Computed values

trigonal GaAl₂N₃ [P31m, no. 157], carbon replacing nitrogen (next to 2 Al and 2 Ga), 1-in-18 replacement | r²SCAN | a 5.447 angstrom | lattice parameter c 5.066 angstrom | ⟨d⟩ from the doped site to its 4 NNs 1.965 angstrom | relative variation of the volume per atom 0.921 %
Na2LiRhH6 [Fm-3m], Pb substituting for Li, 1 in 4 | PBEsol | a 7.365 angstrom | ⟨d⟩ from the doped site to its 6 NNs 2.117 angstrom | relative variation of the volume per atom 7.729 %
Ta2O5 [Pmmn], Pt substituting for Ta, 25% Pt | r²SCAN | a 3.877 angstrom | length of lattice vector b 12.86 angstrom | lattice parameter c 3.837 angstrom | ⟨d⟩ from the doped site to its 6 NNs 1.965 angstrom | relative variation of the volume per atom -1.084 %
hexagonal ZrIrSn [P-62c, no. 190], gold replacing iridium (10-fold site), 1-in-12 replacement | r²SCAN | a 7.330 angstrom | lattice parameter c 7.484 angstrom | ⟨d⟩ from the doped site to its 10 NNs 2.963 angstrom | relative variation of the volume per atom 0.716 %